We ran HSE06 hybrid DFT on K substituting for Ca (site 1 of 2) in Ca3V2O8 (C2/m) (16.7% K) and found that its calculated largest spacing between adjacent energy levels near the Fermi level is 4.209 eV, its calculated electronic gap between occupied and empty levels is 0.000 eV, its total magnetic moment per cell is 1 μ_B and its maximum site-projected spin moment is 0.210 μ_B. In experiments on undoped Ca3V2O8 (R3c), the optical gap is 3.5 eV (fundamental absorption boundary, optical absorption).
When a (110)-oriented surface of Y4Au3Zn (P4/mmm, #123) (t_film = 12.6 Å) is calculated with r2SCAN+SOC, the work function φ is 3.4 eV.
We ran DFT (PBEsol) on a neutral N interstitial defect (N(i)) in ceria (CeO2) (Fm-3m, #225) (24-atom host supercell, O-rich regime) and found that its E_f is 4.7 eV.
We ran DFT (PBEsol) on a (11-20)-oriented surface of SrIn2SnO6 (R-3, #148) (t_film = 8.3 Å) and found that its E_surf is 1.0 J/m².
We ran r2SCAN+D3(BJ)-ATM on a two-dimensional crystal of Zr3TaS8 (R-3m, #166) (number of layers: 1) and found that its DOS within ~0.2 eV of E_F is 0.405 states/eV per atom.
We ran r2SCAN meta-GGA on a neutral P-on-As antisite (P(As)) in a sheet of AsP5 (30-atom host supercell) (remark: doubtful) and found that its conduction band minimum below the vacuum level is 4.1 eV.
We ran DFT-LDA on rock-salt lutetium monosulfide (Fm-3m, #225) and found that its DOS within ~0.4 eV of E_F is 0.390 states/eV per atom.
When Ba-site K (K(Ba)) in BaAg6P2 (P4/mmm, #123) (1 of 4 replaced) is calculated with SG4, the DOS within ~0.4 eV of E_F is 0.317 states/eV per atom.
We ran HSE06 hybrid DFT on a (100)-oriented surface of La3Al2Sn2 (Immm, #71) (t_film = 11.0 Å) (remark: doubtful: it includes the strain energy of another functional's geometry) and found that its E_surf is 1.1 J/m².
When a neutral Mn vacancy in TaMnFeSn (F-43m) (32-atom cell) is calculated with r2SCAN meta-GGA (remark: doubtful: the moment doesn't fit the electron count, so bands are partly filled on this k-mesh), the total magnetic moment per cell is 30.55 μ_B and the maximum site-projected spin moment is 3.041 μ_B.
We ran r2SCAN meta-GGA on the (0001) surface of hcp Hf (P63/mmc) (12.5 Å film) and found that its mean nearest-neighbour distance is 3.028 Å, its geometric slab thickness excluding atomic radii is 9.851 Å and its minimum atomic pair distance r_min is 2.994 Å.
We ran r2SCAN+D3(BJ) on Ti substituting for Al (site 2 of 3) in Al3B5P5As3 (P3m1) (1 in 9) (remark: doubtful: the moment doesn't fit the electron count, so bands are partly filled on this k-mesh) and found that its total magnetic moment per cell is 1.327 μ_B and its maximum site-projected spin moment is 0.589 μ_B.
We ran DFT (PBEsol) on NbAuAl (P63/mmc) and found that its elastic tensor component C33 is 239.5 GPa, its elastic tensor component C44 is 82.63 GPa, its isotropic Poisson ratio (VRH) is 0.303, its v_L (polycrystal) is 5.088 km s⁻¹, its transverse acoustic velocity v_T in polycrystalline form is 2.702 km s⁻¹ and its Debye temperature from elastic constants is 353.9 K.
When a (110)-oriented surface of TiNb4 (C2/m, #12) (t_film = 13.0 Å) is calculated with r2SCAN meta-GGA, the DOS within ~0.2 eV of E_F is 1.382 states/eV per atom.
We ran r2SCAN+D3(BJ) on a two-dimensional crystal of Th2S2SeH2 (R-3m, #166) (2L) and found that its conduction band minimum below the vacuum level is 4.4 eV.
When a neutral vacant Cu site (Va(Cu)) in Ca4IrCu (C2/c, #15) (24-atom supercell, referenced to the pure elements) is calculated with PET-OMat-S (machine-learned potential), the E_f is 0.3 eV.